Computed values

LAK on r2SCAN+rVV10 geometries predicts that 2H-WS2 (P63/mmc) with I on 6.25% of the S sites (2.3×10²¹ cm⁻³) (bulk layered crystal, periodic array of neutral dopants, at the undoped r2SCAN+rVV10 lattice, no spin-orbit coupling) (remark: not checked against measurements) has a shift of the lowest split CBM level upon doping of -0.495 eV, an unfolded spectral weight of the lowest component of the split conduction band minimum of 28 %, a shift with doping of the next-to-lowest level of the split conduction band minimum (CBM) of -0.144 eV and an unfolding weight of the second CBM sublevel in order of increasing energy of 55 %.
ωB97M-V//ωB97X-D3(BJ) gives the protonolysis reaction Al(CH3)2(OH)(g) + H2O(g) → Al(CH3)(OH)2(g) + CH4(g) (remark: this method missed its lab check on activation energies) a H(TS) − H(separated reactants) at 298 K on the singlet (S = 0) surface of -9.1 kJ mol⁻¹.
ωB97M-V/SMD//B3LYP-D4 gives the second transition state in the aqueous oxidation of the Si-Si bond of SiHF2-SiH3 (a cluster model of silicon) by H2O2 with NH3 (3 further explicit waters, etchant at 1 mol/L, its parts already together, multistep oxidation; at this point: Si-O forms, Si-Si breaks, O-O breaks and H transfer) a Wiberg index of the scissile Si–Si bond to the leaving group of 0.68, an IAO-derived charge of the silicon center of 1.43 e and a leaving-silicon IAO charge of 0.29 e.
r2SCAN+rVV10 predicts that Zn-doped polar orthorhombic ZrO2 (Pca2₁) with Zn on 3.12% of cation sites and charge-compensating vacancies on 1.56% of O sites ((111) film, -2% biaxial strain, Zr31ZnO63 SQS cell, homogeneous polarization switching via the tetragonal phase) (remark: this method missed its lab check; real films switch at far lower fields) has a forward intrinsic coercive field (maximum-slope estimate from the switching path) of 7.6 MV/cm and an intrinsic Ec from the steepest slope of the path (backward) of 5.5 MV/cm.
harmonic transition-state theory on r2SCAN+rVV10//rev-vdW-DF2 predicts that the reaction CH3CH2I* → C2H5* + I* on Mo(110) precovered with 2.3 acac per nm² (1.75 nm² cell, acac: acetylacetonate) (remark: the same calculation in rev-vdW-DF2 missed its lab check on clean surfaces' barriers; the layer has a lower arrangement that the search missed) has a decadic logarithm of the forward rate coefficient in s⁻¹ at 200 °C of 6.4, a decadic logarithm of the forward rate coefficient in s⁻¹ at 300 °C of 7.5 and a decadic logarithm of the forward rate coefficient in s⁻¹ at 400 °C of 8.4.
DFT (r2SCAN) gives a vacancy of Zn in ZnTe in F-43m (net spin 0 μB at charge 0 and 1 μB at charge -1) (remark: the spin is unsure; one charge would lose its carrier to a band; this method missed its lab check) an ε(0/-1) − Ev of -0.24 eV and an Ec − ε(0/-1) of 2.04 eV.
r2SCAN molecular dynamics predicts that the recoil ejection of CuI from the surface of initially bare Cu(111), then modified (added I: 1.5 per nm²) (kick along the outward normal to the group CuI as a whole with ligands that it shared with its neighbours, which has 9 Cu-Cu and 2 I-Cu bonds to the surface and whose Cu lies 2.22 Å below the highest atom, 0.66 nm² cell at 0 K) (remark: this method missed its lab check on differences between elements' cohesive energies; the threshold for a recoil of one of its atoms alone could be quite different) has a minimum recoil energy for ejection of 5.20 eV and a threshold recoil energy divided by the unrelaxed removal energy of 1.07.
DFT (r2SCAN) gives an O atom (bonded to 2 In and 2 Zn; 3.30 Å from the defect) at interstitial H (charge +1; as a hydroxyl; nearest metals Zn at 2.4 Å, Ga at 2.6 Å, Zn at 2.6 Å, Zn at 2.7 Å and In at 2.8 Å) in amorphous 5:1:6 indium-gallium-zinc oxide (remark: such values missed their lab check; a learned potential made the glass) a ¹⁷O quadrupole coupling constant (C_Q) of 1.39 MHz and a ηQ of 0.33.
RPBE gives sulfur at a substitutional site (S_Pt) in Pt (remark: the same calculation in PBEsol missed its lab check) an Ω_rel of 3.4 Å3, a biaxial strain coefficient of the defect formation energy ((111) plane, tensile positive), lowest value over all orientations of -59 meV/%, a maximum dE_f/dε over defect orientations for biaxial tensile strain in the (111) plane of -29 meV/% and a dE_f/dε (uniaxial stress ∥ [100], tensile ε > 0) of -8 meV/%.
DD-r2SCAN + one-dimensional multiphonon theory with HSE06 coupling gives C on Si's site next to Cl on C's site in 4H-SiC in P63mc (on the hexagonal site of C and the quasi-cubic site of Si, net spin 0 μB at charge +3 and 1 μB at charge +2, in a metastable form at charge +2) (remark: the repulsion is overstated; such values missed their lab check badly, and real capture can be far faster) a hole capture cross-section σp at room temperature via direct multiphonon emission, defect charge q = +2 before capture of 3.8e-22 cm².
DFT (PBEsol) gives calcium in an interstitial position (Ca_i) in cubic Y2O3 (in the energetically most favorable arrangement on its migration route) (remark: not checked against measurements) a relaxation volume at charge +2, Fermi level at the top of the valence band of 10.5 Å3 and a trace of the relaxation volume tensor for q = +2, EF at the CBM of 18.7 Å3.
LDA on r2SCAN+rVV10 geometries predicts that a short-circuited RhAl(110)/ZrO2(001)/RhAl(110) capacitor with a ferroelectric Pca2_1 film (8 cation planes thick, CsCl-type RhAl strained to fit the film, abrupt single-domain model, polarization counted from cubic fluorite, polarized from bottom to top, with one O moved from the film's outermost layer into the electrode at the top interface, one per 80 Å², neutral cell) (remark: the same calculation in r2SCAN+rVV10 missed its lab check; an electrode reconstructed; the defect may be spread over several sites; includes a slide or shear of the stack) has an energy with that O displaced into the electrode, relative to leaving it in place of 2.37 eV.
HSE06 (relaxed in HSE06) + transition-state theory with r2SCAN prefactors predicts that a-Sn-Zn-O (Sn:Zn = 1:1) containing an H_i defect (independent structural model 4 with 155 atoms) (remark: a learned potential made the glass; the activation energy is too high, to judge by measurements on In-Ga-Zn oxides) has a lg(D / cm² s⁻¹) at 200 °C, Fermi level at EC, with trapping at charge -1 of -14.3.
r2SCAN on HSE06 geometries predicts that the complex formed by zirconium replacing silicon and zirconium replacing silicon (Zr_Si–Zr_Si) in alpha-quartz SiO2 in P3_221 (charge state -1, total spin 1/2, approximate point group C1) (remark: a lower, rearranged state exists) has a total oxygen spin population of 0.31 electrons, a total silicon spin population of 0.01 electrons and a total zirconium spin population of 0.67 electrons.
PBEsol + harmonic transition-state theory on rescaled r2SCAN geometries and vibrations predicts that O migration by the interstitial mechanism in PtAl2 in Fm-3m (under 1 bar each of H2O and H2, as if the solution stayed dilute and no compound formed) (remark: not checked against measurements; the lowest interstitial has a host atom off its site, which may take a high barrier to reach; in the undisturbed crystal it would dissolve less, bind to vacancies more strongly and perhaps move faster; reaching this path from the most stable site may cost more; beyond the dilute limit, so only a formal value) has a log₁₀[Φ/(atoms m⁻¹ s⁻¹)] at 400 °C of 12.6 and a log₁₀[Φ/(atoms m⁻¹ s⁻¹)] at 800 °C of 15.7.
rev-vdW-DF2 gives CH3CHNCH3 on η2-CuAl(001) with mixed Al/Cu termination (cell axes ordered b < c < a) (remark: this method missed its lab check on binding energies) a harmonic ΔG_ads at 200 °C, 10 Pa of -0.40 eV, a harmonic ΔG_ads at 300 °C, 10 Pa of -0.11 eV and a harmonic ΔG_ads at 400 °C, 10 Pa of 0.17 eV.
rev-vdW-DF2 gives the reaction Ni(iPr-dad)2* → Ni(CH3CH(CH3)NCHCHNC(CH3)CH3)(iPr-dad)* + H* on Ni/Si-terminated NiSi(111) precovered with 3.9 Cl per nm² (1.54 nm² cell, iPr-dad: 1,4-diisopropyl-1,4-diazabutadiene) (remark: this method missed its lab check on clean surfaces' barriers; includes a transfer of charge that depends on the cell, and is probably overstated; the layer rearranges into a higher form than its reference, and a lower one may exist; the search may have missed a lower arrangement of the layer) a forward activation barrier from the adsorbed reactant of 0.62 eV.
LAK ΔSCF on r2SCAN geometries predicts that a Ga atom (with a share of the trapped electrons; neighbours O at 1.84, 1.98 and 1.98 Å; nearest metal Ga at 2.48 Å; 1.42 Å from the defect) at an O vacancy with one H 2.1 Å away (charge -1; as H on metal; the missing O was bonded to 2 Ga and 1 Zn; the metals nearest to the vacant site are Ga at 1.4 Å, Ga at 1.4 Å, Zn at 2.1 Å, In at 3.1 Å and Zn at 3.1 Å) in amorphous 1:1:2 indium-gallium-zinc oxide (remark: not checked against measurements; a learned potential made the glass; metals trap two of the electrons, and in HSE06 such forms are almost never as stable as charge +1; without the cell's charged background, about 0.2 eV higher per unit of positive charge) has a Ga 2p core-level shift (CLS) from the mean Ga binding energy in the pristine film of -0.23 eV.
r2SCAN+rVV10 predicts that initially bare tetragonal SrTiO3(001), SrO-ended, after replacing 7.4 O per nm² by 2 Cl each (1.21 nm² cell) (remark: a rebuilt layer, which a real surface needn't reach) has a mean Bader charge (added Cl bonded to 3 Sr and 1 Ti, with at least one of those over 0.6 Å above it) of -0.77 e, a mean Cl-Ti bond length (added Cl bonded to 3 Sr and 1 Ti, with at least one of those over 0.6 Å above it) of 2.541 Å and a mean Cl-Sr bond length (added Cl bonded to 3 Sr and 1 Ti, with at least one of those over 0.6 Å above it) of 3.028 Å.
HSE06 on r2SCAN geometries predicts that an Ni atom dissolved interstitially in amorphous La2O3 (average of the lowest-energy sites of the cells) (remark: not checked against measurements; a learned potential made the glass) has an ε(+3/+2) − Ev of 0.91 eV and an ε(+2/+1) − Ev of 2.46 eV.
harmonic transition-state theory on rev-vdW-DF2 predicts that the surface reaction CH3CH2I_ads → CH2CH2I_ads + H_ads on Ir(111) with 7.8 × 10¹⁴ cm⁻² of preadsorbed CO (supercell area of 1.03 nm²) (remark: this method missed its lab check on clean surfaces' barriers; the layer rearranges into a higher form than its reference, and a lower one may exist; the barrier may be too high, as the path starts above the reactants' lowest state) has a decadic logarithm of the forward rate coefficient in s⁻¹ at 200 °C of -4.8, a decadic logarithm of the forward rate coefficient in s⁻¹ at 300 °C of -1.9, a decadic logarithm of the forward rate coefficient in s⁻¹ at 400 °C of 0.1 and a log10 of the backward rate constant in site⁻¹ s⁻¹ at 300 °C and unit coverages of 4.1.
HSE06 on r2SCAN geometries predicts that a Ga atom (bonded to 5 O; 3.90 Å from the defect) at an O vacancy holding one H (charge -1; as H on metal; the missing O was bonded to 2 In and 1 Ga; nearest metals Ga at 1.9 Å, In at 2.1 Å, In at 2.3 Å, In at 3.2 Å and Ga at 3.3 Å) in a-InGaO (In:Ga = 2:1) (remark: such values missed their lab check; a learned potential made the glass; metals trap two of the electrons, and in HSE06 such forms are almost never as stable as charge +1) has a ⁷¹Ga C_Q of -12.4 MHz.
r2SCAN+rVV10 gives the reaction GaCl3(g) + H* → GaCl2* + HCl(g) (exchange with a surface group; the molecule's Cl atom bonds to the surface group's H atom, and the rest of the molecule stays on the surface) at a surface N atom on H-covered AlN(000-1) (H on three top atoms in four, 1.00 nm² cell) (remark: not checked against measurements) a ΔE_rxn (separated reactants → separated products) of -0.29 eV.
hybrid DFT (HSE06) predicts that the complex formed by tantalum replacing hafnium and lutetium replacing hafnium (Ta_Hf–Lu_Hf) in monoclinic HfO2 (charge +1, spin 1/2, about C1 symmetry, nucleus: Ta with 7 O at 1.91 to 2.21 Å, part of the defect, 3.71 Å from the atom with the most spin) (remark: transition-metal guests' couplings missed their lab check; the PAW potential made test molecules' isotropic parts too large; the isotropic part lacks core polarization; in a test radical the isotropic part was over 25% off the all-electron value) has an isotropic hyperfine coupling constant of ¹⁸¹Ta of -3.06 MHz.
RPBE//r2SCAN+rVV10 predicts that the reaction OMe* → H2C=O* + H* (ligand's decomposition on a metal; following MeOH → OMe* + H) on unpassivated Rh(111) surface (0.99 nm² supercell) (remark: not checked against measurements; its electronic state is in doubt; r2SCAN+rVV10's magnetism here may be an artefact) has an energy change of the reaction of 0.04 eV.
DFT (r2SCAN) gives vacancy-mediated antimony diffusion in cubic ZrC in Fm-3m (C-substitutional, in a pair with V_C, rich limits at Δμi = 0 or zero vacancy formation energy, whichever is reached first, without other compounds) (remark: this method missed its lab check; diffusion in real samples may be far faster) an activation energy for diffusion including vacancy formation in the zirconium-rich limit of 3.27 eV and an activation energy for diffusion including vacancy formation in the carbon-rich limit of 4.42 eV.
r2SCAN+rVV10 on rescaled rev-vdW-DF2 geometries gives the Si/Ti-terminated (0001) face of Ti5Si3 with one tungsten atom substituted at a top-layer silicon site (remark: the same calculation in rev-vdW-DF2 missed its lab check on pure metals; the slab may have a lower magnetic state) an energy to replace one silicon atom with tungsten using the elemental solids as reservoirs of 3.40 eV.
RPBE//r2SCAN+rVV10 gives the etch step (*N)2(*NH)SiCl + H2O(g) → (*N)2(*NH)Si(OH) + HCl(g) (H2O replacing Cl) on β-phase Si3N4 (0001) surface functionalized with NH2 at 6.0 groups/nm² and NH at 6.0 groups/nm² (cell area 1.50 nm²) (remark: r2SCAN+rVV10 missed its lab check on barriers; the saddle may be that of another motion) an Ea (from the adsorbed state) of 1.45 eV, a ΔETS vs. isolated reactants of 1.32 eV and an Ea,rev (from adsorbed products) of 1.13 eV.
PW6B95-D3(BJ) on a saddle from the learned potential OrbMol-v2 gives the gas-phase ligand exchange Rh(acac)(cod) + AlH(CH3)2 → RhH(cod) + Al(acac)(CH3)2 (acac: acetylacetonate, cod: 1,5-cyclooctadiene) (remark: not checked against measurements; DFT didn't confirm this saddle) a saddle-point electronic energy relative to the reactant asymptote on the singlet PES (step 2 of 2) of -127.0 kJ mol⁻¹.
DFT (r2SCAN) gives carbon replacing oxygen (C_O) in MgO (total magnetic moment 2 μB for q = 0 and 1 μB for q = -1) (remark: such values missed their lab check) a Franck–Condon shift dFC in charge state 0, from the geometry of charge state -1 of 1.15 eV, a Huang–Rhys factor for lattice relaxation after the charge-state change -1 → 0, evaluated in charge state 0 of 17, an effective harmonic phonon energy of the q = 0 potential energy curve in the 0/-1 configuration coordinate diagram of 57 meV, a Franck–Condon shift dFC in charge state -1, from the geometry of charge state 0 of 1.18 eV, a Huang–Rhys factor for lattice relaxation after the charge-state change 0 → -1, evaluated in charge state -1 of 18 and an effective harmonic phonon energy of the q = -1 potential energy curve in the 0/-1 configuration coordinate diagram of 59 meV.
LAK on r2SCAN geometries gives a-InGaO (In:Ga = 1:5) (undefected) (remark: such values missed their lab check, which had only other elements; a learned potential made the glass) a mean absolute C_Q(¹¹⁵In), avg. of 8 quenched samples of 216 MHz, a site-averaged absolute QCC (C_Q) of In-115, minimum among 8 quenched structures of 176 MHz, a mean ¹¹⁵In NQCC magnitude (C_Q, highest of 8 quenched configurations) of 241 MHz and a 1σ spread in mean magnitude of C_Q for ¹¹⁵In between 8 independently quenched samples of 22 MHz.
DD-RSH-CAM predicts that niobium replacing gallium (Nb_Ga) in cubic ordered Ga0.25Al0.75P in P-43m (alloy with an ordered atomic arrangement) has a nearest-neighbor Nb-P distance (charge state +2) of 2.39 Å, a magnitude of the Nb displacement from its lattice site for defect charge +2 of 0.02 Å, a nearest-neighbor Nb-P distance (charge state +1) of 2.43 Å, a magnitude of the Nb displacement from its lattice site for defect charge +1 of 0.02 Å, a nearest-neighbor Nb-P distance (charge state 0) of 2.46 Å and a magnitude of the Nb displacement from its lattice site for defect charge 0 of 0.01 Å.